Computed values

We ran r²SCAN on HSE06 geometries on a vacancy of O next to a vacancy of O in monoclinic HfO2 (P21/c) (charge -3, spin 1/2, on the O site with 4 Hf at a mean 2.20 Å and the O site with 4 Hf at a mean 2.20 Å, about Ci symmetry, nucleus: O with 4 Hf at 2.12 to 2.28 Å, 2.28 Å from the atom with the most spin, mean of 2 alike) and found that its ¹⁷O NQCC is 0.55 MHz and its net spin within the atom's Voronoi cell is 0.028 electrons.

When interstitial Pt in alpha-quartz SiO2 (P3221) (charge -1, spin 1/2, about C1 symmetry, nucleus: O with 2 Si at 1.61 to 1.64 Å, 3.12 Å from the atom with the most spin) is calculated with r²SCAN on HSE06 geometries (remark: this charge is never the stable one), the ¹⁷O NQCC is -5.27 MHz and the net spin within the atom's Voronoi cell is 0.040 electrons.

When substitutional Mg on the Zr site in m-zirconium(IV) oxide (charge -1, spin 1/2, about C1 symmetry, nucleus: O with 2 Zr at 1.99 to 2.02 Å and 1 Mg at 2.14 Å, 2.76 Å from the atom with the most spin) is calculated with r²SCAN on HSE06 geometries (remark: this charge is never the stable one), the ¹⁷O NQCC is 1.21 MHz and the net spin within the atom's Voronoi cell is 0.037 electrons.

When H at an interstitial site neighboring substitutional N on the O site in bixbyite diindium trioxide (charge +1, spin 1/2, about C1 symmetry, nucleus: O with 4 In at 2.12 to 2.23 Å, 2.89 Å from the atom with the most spin) is calculated with r²SCAN on HSE06 geometries (remark: this charge is never the stable one; the sign means little, as η is near 1), the ¹⁷O NQCC is -2.03 MHz.

When Cl on O's site next to interstitial H in α-Al2O3 (R-3c) (charge +1, spin 1/2, about C1 symmetry, nucleus: O with 4 Al at 1.86 to 1.98 Å and 1 H at 2.03 Å, 2.03 Å from the atom with the most spin) is calculated with r²SCAN on HSE06 geometries (remark: this charge is never the stable one), the ¹⁷O NQCC is 2.12 MHz and the net spin within the atom's Voronoi cell is 0.051 electrons.

When Zn on the Ga site neighboring Zn on the Ga site in indium gallium zinc oxide (InGaZnO4) (P2/m) (Ga and Zn ordered in rows, charge 0, spin 1, about C2h symmetry, nucleus: O with 3 Zn at 2.01 to 2.04 Å, with the most spin, mean of 2 alike) is calculated with r²SCAN on HSE06 geometries, the ¹⁷O NQCC is -9.07 MHz and the net spin within the atom's Voronoi cell is 0.649 electrons.